{"compound": "amorphous InGaZnO₄ (a-InGaZnO₄)", "system": "O atom (bonded to 3 In and 1 Zn; 2.54 Å from the defect) at an O vacancy holding two H (charge +2; as one H on metal and a hydroxyl; the missing O was bonded to 2 In, 1 Ga and 1 Zn; nearest metals Ga at 2.0 Å, In at 2.2 Å, Zn at 2.5 Å, In at 2.5 Å and Zn at 3.2 Å)", "method": "HSE06 on r2SCAN geometries", "remark": "such values missed their lab check; a learned potential made the glass", "¹⁷O quadrupole coupling constant (C_Q) [MHz]": -1.99}